First-principles data

When the Li_{Zn}–Sn_{In} complex in GaInO4Zn (space group P2/m, no. 10) (Ga and Zn ordered in rows, charge 0, on the In site with 6 O at 2.17 to 2.23 Å, atom: O with 1 Li at 2.00 Å, 1 Sn at 2.05 Å and 2 In at 2.16 to 2.18 Å, 2.0 Å from the defect) is calculated with r2SCAN ΔSCF (remark: such values missed their lab check), the O 1s XPS chemical shift vs. the equivalent site in the defect-free crystal is 0.03 eV, the O 1s BE shift referenced to the mean over O sites in the pristine host is -0.21 eV, the O 1s initial-state CLS vs. the equivalent site in defect-free bulk is -0.03 eV and the final-state term of the O 1s CLS (referenced to the equivalent site in the defect-free bulk) is 0.06 eV.

When an Er_{Hf} center in baddeleyite-type HfO2 is calculated with DD-RSH-CAM (remark: this method missed its lab check), the highest thermodynamically stable charge state is 1 e and the q_min (lowest stable charge state) is -1 e.

When a Hf_{Al} center in alpha-Al2O3 (lowest-energy configuration for each charge state) is calculated with HSE06 (remark: the supercell may bias an open shell's anisotropy; not checked against measurements), the change in defect formation energy at -1.5% volumetric strain under hydrostatic deformation, charge state 0 is 276 meV, the change in defect formation energy at +1.5% volumetric strain under hydrostatic deformation, charge state 0 is -267 meV, the strain-induced shift in formation energy under -2% in-plane biaxial strain on (001), charge state q = 0 is 763 meV, the strain-induced shift in formation energy under +2% in-plane biaxial strain on (001), charge state q = 0 is -741 meV, the formation energy relative to the unstrained crystal at -1% strain under [100] uniaxial stress, defect charge 0 is 110 meV and the formation energy relative to the unstrained crystal at +1% strain under [100] uniaxial stress, defect charge 0 is -135 meV.

We ran RPBE on O2Si (space group P3_121, no. 152) (α-quartz type, relaxed shear deformation along [-12-10] on (0001)) (remark: the indices depend on the axes' setting, which may be turned 180° about c from the usual one) and found that its true shear stress at a shear strain of 1.4% is 0.65 GPa, its true shear stress at a shear strain of 3.5% is 1.60 GPa, its true shear stress at a shear strain of 5.2% is 2.31 GPa, its true shear stress at a shear strain of 7% is 3.14 GPa, its true shear stress at a shear strain of 7.9% is 3.66 GPa and its true shear stress at a shear strain of 8.8% is 4.20 GPa.

We ran HSE06-D3(BJ)//r2SCAN+rVV10 on the reaction ZrCl4 → ZrCl3* + Cl* (dissociative adsorption) on bare Si(100), with buckled dimers (p(2×2)) (simulation box cross-sectional area: 1.18 nm2) (remark: its k-points omit Γ, so the gap may be too wide; the saddle covers only a later part of the step) and found that its calculated E_gap (thin slab, incl. surface states, TS) is 0.97 eV.

When the reaction Al(CH3)3* → Al(CH3)2* + CH3* on Al/Ni-terminated NiAl(110) precovered with 1.2 acac per nm² (1.64 nm² cell, acac: acetylacetonate) is calculated with harmonic transition-state theory on RPBE//rev-vdW-DF2 (remark: may be too fast, as any rise to the separated fragments isn't counted), the log10 γ (reaction probability per gas-phase collision with the surface, no blocking by the layer, 300 °C) is -7.9.

We ran r2SCAN-D4//ωB97X-D3(BJ) on gaseous TaCl(NMe2) (name: chloro(dimethylamido)tantalum) (remark: a ground state's spin is unsure) and found that its electronic energy of the quartet relative to the doublet is -0.02 eV.

When the reaction Ru(chd)(CO)3 → RuC9H8O3(NH2)* (in which the surface's Si-N bond parts, with what it took from the surface in brackets; Ru(chd)(CO)3 = tricarbonyl(1,3-cyclohexadiene)ruthenium) at a full inhibitor layer of butanal (bound by butanal → C4H8O*; 0.9 per nm²) on amorphous Si3N4 with 4.3 NH2 and 4.3 NH per nm² (1.16 nm² cell, gas at 10 Pa) is calculated with transition-state theory on HSE06-D3(BJ)//r2SCAN+rVV10 (remark: not checked against measurements; its edge-sharing tetrahedra may be unusually reactive; one patch of a glass that a learned potential made; the product can fall back, so it assumes a further step that takes 1 s; the slab has a lower form; with estimated vibrations), the log10(r_net / s⁻¹) per site at 150 °C, competing reactions neglected is -16.3, the log10(r_net / s⁻¹) per site at 250 °C, competing reactions neglected is -16.3 and the log10(r_net / s⁻¹) per site at 350 °C, competing reactions neglected is -16.2.

We ran r2SCAN+rVV10//rev-vdW-DF2 on the BBr3 adsorbate on Mo(111) (remark: the same calculation in rev-vdW-DF2 missed its lab check; some starts fell apart, so it may be short-lived) and found that its E_ads (negative if bound) is -3.39 eV and its ΔE_form with HBr, BH3 and H2 gases as the energy reference is -5.48 eV.

When an O atom (bonded to 3 Zn; 2.57 Å from the defect) at interstitial H (charge -1; as a hydroxyl; nearest metals Zn at 2.4 Å, Zn at 2.4 Å, In at 2.6 Å, Zn at 2.7 Å and Zn at 2.7 Å) in amorphous multicomponent oxide with In, Ga and Zn cations in a mole ratio of 1:3:6 is calculated with r2SCAN (remark: not checked against measurements; a learned potential made the glass; metals trap two of the electrons, and in HSE06 such forms are almost never as stable as charge +1; without the cell's charged background, about 0.2 eV higher per unit of positive charge; with the core hole its sign may differ), the initial-state chemical shift of the O 1s binding energy from its mean in the defect-free film is -0.62 eV and the initial-state ΔBE(O 1s) vs. the same atom without the defect is -0.33 eV.

When the reaction [C2H3O2]* + AlMe2(OiPr) → Me* + [C2H3O2]AlMe(OiPr)* (AlMe2(OiPr) = isopropoxodimethylaluminium) at a full inhibitor layer of acetic acid (bound by AcOH → C2H3O2* + ½ H2; 7.6 per nm²) on bare Ru(0001) (1.57 nm² cell) is calculated with r2SCAN+rVV10 (remark: not checked against measurements), the ΔE_TS (vs. separated reactants) is 0.59 eV, the activation barrier relative to the adsorbed state is 1.68 eV and the reaction energy with the products still adsorbed, referenced to the separated reactants is -0.84 eV.

When the gas-phase reaction Ta(OH)3 → Ta(OH)2 + OH is calculated with a collision-limit estimate on CCSD(T)//PBE0-D3(BJ) (remark: not checked against measurements; a ground state's spin is unsure), the log10 of the upper-bound first-order rate constant (s⁻¹) in the high-pressure limit at 200 °C is -40.1, the log10 of the upper-bound first-order rate constant (s⁻¹) in the high-pressure limit at 300 °C is -30.2 and the log10 of the upper-bound first-order rate constant (s⁻¹) in the high-pressure limit at 400 °C is -23.3.

When a Sc_{Si} center in 3C-CSi (space group F-43m, no. 216) (charge state -1, free-carrier scattering neglected, defect concentration 1 × 10²⁰ cm⁻³) is calculated with r2SCAN + T-matrix and Boltzmann transport (remark: this method missed its lab check on dopants that give free carriers; the defect's scattering is probably a little low; may not be converged in the phonon mesh), the κ_L (300 K, boundary MFP 20 nm) is 30.5 W m-1 K-1, the κ_L (300 K, boundary MFP 100 nm) is 68.0 W m-1 K-1 and the κ_L (300 K, boundary MFP 1000 nm) is 120 W m-1 K-1.